Calculated properties

Ir(CH2CHCH2)2 + O → Ir(CH2CHCH2)(CH2CHCH) + OH reaction with all species adsorbed on Ir(211) by RPBE//rev-vdW-DF2 => ΔE‡ from the separately adsorbed reactants 1.59 eV
amorphous Si3N4 with 4.3 NH2 and 4.3 NH per 100 Å² of surface, reaction Mo(CO)6 → Mo(CO)5* + CO at a full inhibitor layer of 1,2,4-triazole (bound by triazole + NH2* → C2H2N3* + NH3; 3.4 per nm²), 1.16 nm² cell, gas at 10 Pa by transition-state theory on ωB97M-V//r2SCAN+rVV10 (remark: not checked against measurements; its edge-sharing tetrahedra may be unusually reactive; one patch of a glass that a learned potential made; the slab has a lower form; with estimated vibrations) => log10 of the site-normalised net rate (s⁻¹) at 150 °C, parallel reactions not considered -11.1, log10 of the site-normalised net rate (s⁻¹) at 250 °C, parallel reactions not considered -9.0, log10 of the site-normalised net rate (s⁻¹) at 350 °C, parallel reactions not considered -7.6